When InGaB4As6 (space group Cm) (-3% uniaxial strain along [001]) is calculated with HSE, the calculated band gap is 0.69 eV.
When SrCuSe2 (space group Cmcm) is calculated with rVV10, the density of states within about 0.2 eV of the Fermi energy is 0.143 states/eV per atom.
When monoclinic indium gallium sulfide (InGa$_2$S$_4$) (space group No. 6) is calculated with rev-vdW-DF2, the heat of formation is -0.63 eV atom⁻¹.
We ran MACE-MPA-0 (machine-learned potential) on BaOsGeO6 (space group P-31c) and found that its heat of formation is -1.87 eV atom⁻¹.
When orthorhombic Hf$_3$NbCN$_3$ (space group No. 38) is calculated with PET-OMat-S (machine-learned potential), the volume is 11.7 Å³ per atom.
We ran PET-OMAD-S (machine-learned potential) on Rb3KCu2Sb2 (space group Pm) and found that its volume is 33.9 Å³ per atom.
When orthorhombic La-Fe-Al compound LaFeAl$_4$ (space group No. 51) is calculated with GGA-PBEsol, the volume is 17.9 Å³ per atom.
We ran GGA-PBEsol on trigonal GaAlPAs (space group No. 156) (under biaxial strain of +3% in the (0001) plane, other dimensions fixed) and found that its ⟨d$_{NN}$⟩ is 2.428 Å, its min. Al–1NN distance is 2.441 Å and its longest Al–X distance (X = first-shell neighbor) is 2.494 Å.
When tetragonal VSiSe (space group No. 129) (cell parameters taken from NbSiSe) is calculated with LDA, the density of states within about 0.2 eV of the Fermi energy is 0.582 states/eV per atom.
We ran BEEF-vdW on tetragonal Cu-Ag-In compound Cu$_3$AgIn$_5$ (space group No. 119) (applied [001]–[100] shear of +1.5%) and found that its density of states within about 0.2 eV of the Fermi energy is 0.324 states/eV per atom.
We ran HSE on tetragonal Zr$_3$GeO$_8$ (space group No. 121) (uniaxial strain ∥ [001]: +1.6%) and found that its calculated band gap is 5.82 eV.
When Cs2FeSe2 (space group Ibam) is calculated with r²SCAN, the net magnetization is 0.80 μB per atom.